{"formula": "Ni(EtCp)2 adsorbed on Al/Ni-terminated NiAl(110) precovered with 4.9 C2H5 per nm²", "case": "lateral cell area: 1.64 nm²", "xc": "rev-vdW-DF2", "net Bader charge of the adsorbate [e]": 0.18, "adsorption-induced work function change [eV]": -0.39, "ω_max of the adsorbate (harmonic) [cm⁻¹]": 3155}
{"formula": "PtSSe/PtSe2 van der Waals bilayer in AbC BcA stacking, upper PtSSe layer with Se facing PtSe2, S facing vacuum and Pt in between", "case": "site letters run upward, cations lowercase and anions uppercase, layers constrained to equal in-plane lattice constants", "xc": "DFT-LDA", "remark": "not checked against measurements", "relative stacking energy (AbC AbC taken as zero) [meV per unit cell]": 68.22, "spacing of the atomic planes bounding the van der Waals gap [Å]": 2.975, "ΔV (top vacuum − bottom vacuum) [mV]": -662.2, "rigid-layer shear mode frequency [cm⁻¹]": 12.4, "out-of-plane rigid-layer mode frequency [cm⁻¹]": 28.5}